RPBE ΔSCF on r²SCAN+rVV10 geometries gives a C atom (in C11H24HfN3, which has no bond to the surface; bonded to H, 2 C and Hf; one of 5 alike) of reacted HfCp(NMe2)3 (turned into C11H24HfN3 (with H from the slab, with no bond to the surface)) on Ru(0001) slab with H adatoms in threefold fcc sites at full monolayer coverage (coverage 0.99 per nm²) (remark: not checked against measurements; other products may be lower; the hole is probably overscreened in this small cell; a charge-transfer final state, so the main line may lie higher) a core-level C 1s binding-energy shift (relative to C bonded to H, 2 C and Hf in gaseous HfCp(NMe2)3, after adding the adsorbate-free surface's work function) of 0.69 eV. HSE06 gives Rh on Si's site in diamond cubic Si (space group Fd-3m) (charge 0, spin 1/2, about C3v symmetry, nucleus: Rh with 4 Si at 2.30 to 2.34 Å, part of the defect, 2.34 Å from the atom with the most spin) (remark: sensitive to the k-mesh) a net spin on the atom (in its Voronoi cell) of 0.238 electrons, a net p spin on the atom (in its PAW sphere) of 0.048 electrons and a net d spin on the atom (in its PAW sphere) of 0.092 electrons. r²SCAN ΔSCF on r²SCAN+rVV10 geometries gives a Si atom (in C3H9Si; bonded to 3 C, and to S of the surface) of the adsorbed product of the step S-H* + SiMe3(NMe2) → S-SiMe3* + HNMe2 on Ge(100)-(2×1), with one SH and one H on each dimer, and every SH on the same side of the row (coverage 0.78 per nm²) (remark: its lab check passed, but had no case like this; the product may have lower forms) a core-level Si 2p3/2 binding energy (from the vacuum level of the adsorbate-free surface, calibrated to one measured line) of 105.43 eV. HSE06 on r²SCAN+rVV10 geometries predicts that m-phase ZrO$_2$ with P21/c symmetry (clamped to the polar phase's (001) plane at 0% biaxial strain, in its own lowest orientation) (remark: not checked against measurements) has a highest filled level relative to the polar Pca21 film's (aligned at the anions) of -0.09 eV and a lowest empty level relative to the polar Pca21 film's (aligned at the anions) of -0.29 eV.